First-principles data

| Compound | Symmetry | Method | Calculated energy band gap [eV] |
|---|---|---|---|
| Rb2CaCl2Br2 | I4/mmm | hybrid DFT (HSE06) | 5.71 |
| Y2Pt3PdSi2 | P3m1 | hybrid DFT (HSE06) | 0.00 |
| Zn4SnSb | P4/mmm | HISS+SOC | 0.00 |
| NbMoSSe3 | P3m1 | HSE06+D3(BJ) | 0.00 |
| ordered Mg0.4Zn0.6S | Imm2 | PBEsol+D3(BJ) | 2.35 |
| PbSiS4 | I-4 | revPBE0 | 2.58 |
| PdO2F2 | P-1 | rVV10 | 0.88 |
| SrLa2SnO6 | R-3 | DD-RSH-CAM | 6.68 |